Calculated properties

With rev-vdW-DF2, we obtain for solid Os(cod)(C7H7F) (C7H7F has SMILES Cc1ccc(F)cc1) (hypothetical molecular crystal built by substitution in the Ru analogue's structure, P21/c, 4 f.u. in the primitive cell, crystallographic disorder replaced by an ordered arrangement) (remark: this method missed its lab check on differences between like compounds; probably too high, as the crystal has no thermal expansion or disorder) an entropy change from crystal to vapour at 298 K and a pressure of 1 bar of 217 J/(mol K). Calculations on solid C8H20Sb2 (SMILES C[CH2][Sb]([CH2]C)[Sb]([CH2]C)[CH2]C) (molecular crystal, space group P21/c, 4 formula units per primitive cell) with rev-vdW-DF2 (remark: this method missed its lab check on differences between like compounds; probably too high, as the crystal has no thermal expansion or disorder; the crystal's bond lengths may be wrong, to judge by measurements; the crystal's vibrations may need more k-points; the crystal's structure is less sure, from a coarse mesh) yield an entropy change from crystal to vapour at 298 K and a pressure of 1 bar of 214 J/(mol K).